First-principles data

When LaMnAuGe₂ (I-4m2) is calculated with DFT-r2SCAN, the field gradient Vzz (La) is 1.44 ×10²¹ V/m², the field gradient's asymmetry (La) is 0.00, the quadrupole coupling size (La) is 7.19 MHz, the highest NQR line (La) is 1.54 MHz, the field gradient Vzz (Mn) is -2.10 ×10²¹ V/m² and the field gradient's asymmetry (Mn) is 0.00.